Within DFT (PBEsol), FeMo2 (P-3m1) (P-3m1 order with 50% unlike pairs) is found to have a DOS near E_F (about ±0.4 eV) of 0.790 states/eV per atom, a spin polarization near the Fermi level of 13.27 %, a largest atomic spin magnetic moment of 2.306 μB and a ΔE relative to the P-3m1 ordered structure (67% unlike pairs) of -11.36 meV per atom.

ZnPbPAs (P3m1) was studied in DFT (PBEsol) (remark: without LO-TO splitting), where its top zone-centre optical mode equals 289 cm^-1.